First-principles data

r2SCAN meta-GGA run on Si, substitutional Te atom next to a substitutional Sb atom, net spin 0 μB at charge +3 and 1 μB at charge +2 (remark: the pair isn't bound at some charges; one charge would lose its carrier to a band; such barriers missed their lab check, and real ones can be far lower) finished: electron capture barrier from Marcus theory (initial charge state +3) = 1.01 eV, Marcus-theory energy barrier to hole capture, initial charge +2 = 0.19 eV
ωB97M-V//r2SCAN+rVV10 run on Si₂Cl₆/hydroxylated wz-ZnO(0001) with a bridging OH coverage of 5.6 nm⁻², coverage 0.92 per nm², intact (remark: not checked against measurements; the slab has an unscreened polarization field; at best metastable, as a reacted form is lower in r2SCAN+rVV10; a bond of the surface opens) finished: adsorption energy E_ads (negative = exothermic) = -2.21 eV
r2SCAN on HSE06 geometries run on monoclinic Ga₂O₃, substitutional Pb impurity at the Ga site, charge 0, spin 1/2, on the Ga site with 6 O at a mean 2.00 Å, about Cs symmetry, nucleus: Ga with 6 O at 1.92 to 2.10 Å, 5.49 Å from the atom with the most spin, mean of 2 alike (remark: this charge is never the stable one; the isotropic part lacks core polarization; in a test radical the isotropic part was over 25% off the all-electron value) finished: A_iso(⁶⁹Ga) = 20.3 MHz, ⁶⁹Ga anisotropic hyperfine parameter b (A∥ = a + 2b) = 0.17 MHz
HISS run on complex of one oxygen vacancy and 2 fluorine atoms near the interface of Si₄O₅N₂ on Si(001), 4.7 Å into the amorphous Si4O5N2 from interface 1 (remark: one site in one model; its depth differs with its charge; not checked against measurements) finished: E_bind(2 F) referenced to free atoms, positive for binding, q = 0 for both initial and final states = 13.02 eV, E_b relative to 2 isolated F atoms (E_b > 0 if bound), E_F at the conduction band minimum of Si = 13.02 eV